{"formula": "hexagonal BN", "case": "C-on-B substitution, at the measured lattice, charge 0, spin 1/2, about C3v symmetry", "xc": "PBEsol on HSE06 geometries", "total boron spin population [electrons]": 0.35, "total carbon spin population [electrons]": 0.47, "total nitrogen spin population [electrons]": 0.18}
{"formula": "4H-SiC", "case": "interstitial C paired with a B-on-Si substitution, 4H polytype, charge 0, spin 1/2, on the hexagonal site of Si, about Cs symmetry", "xc": "PBEsol on HSE06 geometries", "total boron spin population [electrons]": 0.00, "total carbon spin population [electrons]": 0.74, "total silicon spin population [electrons]": 0.26}
{"formula": "alpha-quartz SiO2", "case": "P-on-Si substitution paired with a B-on-Si substitution, charge +1, spin 1/2, about C1 symmetry", "xc": "PBEsol on HSE06 geometries", "total boron spin population [electrons]": -0.01, "total oxygen spin population [electrons]": 1.01, "total phosphorus spin population [electrons]": 0.00, "total silicon spin population [electrons]": 0.00}
{"formula": "beta-Si3N4", "sg": "P63/m", "case": "B on Si's site next to P on Si's site, charge -1, spin 1/2, about C1 symmetry", "xc": "PBEsol on HSE06 geometries", "remark": "this charge is never the stable one", "total boron spin population [electrons]": 0.05, "total nitrogen spin population [electrons]": 0.38, "total phosphorus spin population [electrons]": 0.33, "total silicon spin population [electrons]": 0.24}
{"formula": "c-Si", "case": "Mn interstitial defect paired with a substitutional B impurity, charge +1, spin 5/2, about C3v symmetry", "xc": "PBEsol on HSE06 geometries", "total boron spin population [electrons]": 0.10, "total manganese spin population [electrons]": 3.26, "total silicon spin population [electrons]": 1.64}